DFT results

r2SCAN-D4//ωB97X-D3(BJ) predicts that the gas-phase ion-pair formation e⁻ + CuCp(CNMe) → Cu(CNMe)⁺ + Cp⁻ + e⁻ (CNMe: methyl isocyanide) (remark: not checked against measurements) has a thermochemical threshold energy at 0 K of 7.92 eV.
CCSD(T)//ωB97X-D3(BJ) predicts that the gas-phase DEA reaction SiCl(OH) + e⁻ → Si(OH) + Cl⁻ (remark: not checked against measurements) has a thermochemical threshold energy at 0 K of 1.08 eV.
ωB97M-V//ωB97X-D3(BJ) predicts that the electron-induced loss of a singly charged chlorine cation from gas-phase HfCl2(OH) leaving neutral HfCl(OH) and 2 free electrons (remark: not checked against measurements; the spin-orbit correction may lower a closed shell slightly too much) has a thermochemical threshold energy at 0 K of 18.03 eV.
PBE0-D3(BJ)//ωB97X-D3(BJ) gives the gas-phase ion-pair formation e⁻ + AuMe → Au⁻ + CH3⁺ + e⁻ (remark: not checked against measurements) a thermochemical threshold energy at 0 K of 10.51 eV.
CCSD(T)//ωB97X-D3(BJ) predicts that the gas-phase dissociative electron attachment e⁻ + MoO2Cl(OEt) → MoO2(OEt)⁻ + Cl (remark: not checked against measurements; some of this molecule's thresholds have a large triples correction) has a thermochemical threshold energy at 0 K of 2.41 eV.
r2SCAN-D4//ωB97X-D3(BJ) predicts that the process e⁻ + Al(SiH3)Cl2 → AlCl2 + SiH3⁻ (dissociative attachment, gas phase) (remark: not checked against measurements) has a thermochemical threshold energy at 0 K of 1.51 eV.
PBE0-D3(BJ)//ωB97X-D3(BJ) gives the gas-phase dissociative ionization e⁻ + Cu(acac)(NH3) → Cu(acac)⁺ + NH3 + 2 e⁻ (acac: acetylacetonato) (remark: not checked against measurements; the double hybrid and the other functionals disagree) a thermochemical threshold energy at 0 K of 8.67 eV.
PBE0-D3(BJ)//ωB97X-D3(BJ) gives the gas-phase dissociative ionization e⁻ + ZnEt2(SMe2) → ZnEt2⁺ + Me2S + 2 e⁻ (remark: not checked against measurements) a thermochemical threshold energy at 0 K of 8.22 eV.
CCSD(T)//ωB97X-D3(BJ) predicts that the gas-phase dissociative ionization e⁻ + HfCpH3 → HfH3⁺ + Cp + 2 e⁻ (remark: not checked against measurements) has a thermochemical threshold energy at 0 K of 12.34 eV.
CCSD(T)//ωB97X-D3(BJ) gives the gas-phase dissociative electron attachment e⁻ + BMe(OMe)2 → BMe(OMe) + OCH3⁻ (remark: not checked against measurements) a thermochemical threshold energy at 0 K of 4.25 eV.
r2SCAN-D4//ωB97X-D3(BJ) gives the gas-phase dissociative ionization e⁻ + SnMe2Cl2 → SnMeCl2⁺ + CH3 + 2 e⁻ (remark: not checked against measurements) a thermochemical threshold energy at 0 K of 10.48 eV.
CCSD(T)//ωB97X-D3(BJ) gives the gas-phase ion-pair formation e⁻ + ZnEtCl → ZnEt⁺ + Cl⁻ + e⁻ (remark: not checked against measurements) a thermochemical threshold energy at 0 K of 8.14 eV.
B2GP-PLYP-D3(BJ)//ωB97X-D3(BJ) predicts that the gas-phase dissociative ionization e⁻ + FeCl → Fe⁺ + Cl + 2 e⁻ (remark: not checked against measurements; a ground state's spin is unsure) has a thermochemical threshold energy at 0 K of 11.19 eV.
PBE0-D3(BJ)//ωB97X-D3(BJ) predicts that the gas-phase ion-pair formation e⁻ + WEtF5 → WEtF4⁺ + F⁻ + e⁻ (remark: not checked against measurements) has a thermochemical threshold energy at 0 K of 9.11 eV.
PBE0-D3(BJ)//ωB97X-D3(BJ) predicts that ion-pair production in the gas phase (e + ZnFCl → ZnCl⁺ + F⁻ + e) (remark: not checked against measurements) has a thermochemical threshold energy at 0 K of 10.74 eV.
ωB97M-V//ωB97X-D3(BJ) gives the gas-phase ion-pair formation e⁻ + InMe2(dmp) → InMe2⁻ + dmp⁺ (rearranged) + e⁻ (dmp: 3-dimethylaminopropyl) (remark: not checked against measurements) a thermochemical threshold energy at 0 K of 6.99 eV.
ωB97M-V//ωB97X-D3(BJ) predicts that the gas-phase dissociative ionization e⁻ + PH2(OtBu) → PH(OtBu) + H⁺ + 2 e⁻ (remark: not checked against measurements) has a thermochemical threshold energy at 0 K of 16.70 eV.
B2GP-PLYP-D3(BJ)//ωB97X-D3(BJ) predicts that electron-impact ion-pair formation from gas-phase GeH3(NiPr2) yielding GeH3⁻ and rearranged NiPr2⁺ (remark: not checked against measurements) has a thermochemical threshold energy at 0 K of 6.53 eV.
PBE0-D3(BJ)//ωB97X-D3(BJ) gives the gas-phase dissociative ionization e⁻ + Cu(OH)(dmap) → Cu(OH)⁺ + dmap + 2 e⁻ (dmap: 1-dimethylamino-2-propoxo) (remark: not checked against measurements) a thermochemical threshold energy at 0 K of 12.37 eV.
ωB97M-V//ωB97X-D3(BJ) gives the gas-phase dissociative electron attachment e⁻ + AlCl2Br → AlClBr + Cl⁻ (remark: not checked against measurements) a thermochemical threshold energy at 0 K of 1.39 eV.
r2SCAN-D4//ωB97X-D3(BJ) predicts that the gas-phase dissociative ionization e⁻ + ZnEt2(OH2) → ZnEt(OH2)⁺ + C2H5 + 2 e⁻ (remark: not checked against measurements) has a thermochemical threshold energy at 0 K of 8.19 eV.
r2SCAN-D4//ωB97X-D3(BJ) predicts that AlF(g) + e⁻ → Al(g) + F⁻(g) (remark: not checked against measurements) has a thermochemical threshold energy at 0 K of 3.54 eV.
ωB97M-V//ωB97X-D3(BJ) gives the gas-phase ionizing electron–PbOCl2 collision yielding Cl + PbOCl⁺ + 2e with the ion in a rearranged structure (remark: not checked against measurements) a thermochemical threshold energy at 0 K of 9.89 eV.
r2SCAN-D4//ωB97X-D3(BJ) gives the gas-phase DI process e⁻ + MgI(NH2) → 2e⁻ + MgI⁺ + NH2 (remark: not checked against measurements) a thermochemical threshold energy at 0 K of 10.81 eV.
r2SCAN-D4//ωB97X-D3(BJ) predicts that the gas-phase dissociative electron attachment e⁻ + AlPhCl → AlCl + Ph⁻ (remark: not checked against measurements) has a thermochemical threshold energy at 0 K of 1.14 eV.
B2GP-PLYP-D3(BJ)//ωB97X-D3(BJ) gives the gas-phase ion-pair formation e⁻ + BMe(NMe2)2 → BMe(NMe2)⁺ + NMe2⁻ + e⁻ (remark: not checked against measurements) a thermochemical threshold energy at 0 K of 9.74 eV.
CCSD(T)//ωB97X-D3(BJ) gives the dipolar dissociation (DD) channel e⁻ + FSO3H → [OSFO2]⁻ + H⁺ + e⁻ (gas phase) (parent molecule: fluorosulfonic acid) (remark: not checked against measurements) a thermochemical threshold energy at 0 K of 13.05 eV.
PBE0-D3(BJ)//ωB97X-D3(BJ) predicts that the gas-phase ion-pair formation e⁻ + WOF4(NHMe2) → WOF3(NHMe2)⁺ + F⁻ + e⁻ (remark: not checked against measurements) has a thermochemical threshold energy at 0 K of 8.76 eV.
PBE0-D3(BJ)//ωB97X-D3(BJ) predicts that the electron-induced loss of a singly charged fluorine cation from gas-phase IF3 leaving neutral IF2 and 2 free electrons (remark: not checked against measurements) has a thermochemical threshold energy at 0 K of 20.31 eV.
ωB97M-V//ωB97X-D3(BJ) predicts that the gas-phase dissociative electron attachment e⁻ + Mo(PhEt)(CO)2 → Mo(CO)2⁻ + PhEt (PhEt: ethylbenzene) (remark: not checked against measurements) has a thermochemical threshold energy at 0 K of 1.99 eV.
PBE0-D3(BJ)//ωB97X-D3(BJ) predicts that the gas-phase dissociative ionization e⁻ + HfCp2Br → HfCpBr + Cp⁺ + 2 e⁻ (remark: not checked against measurements; a ground state's spin is unsure) has a thermochemical threshold energy at 0 K of 12.82 eV.
CCSD(T)//ωB97X-D3(BJ) predicts that the reaction IrOF2(g) + e⁻ → IrOF⁻(g) + F(g) (remark: not checked against measurements; some of this molecule's thresholds have a large triples correction) has a thermochemical threshold energy at 0 K of 0.60 eV.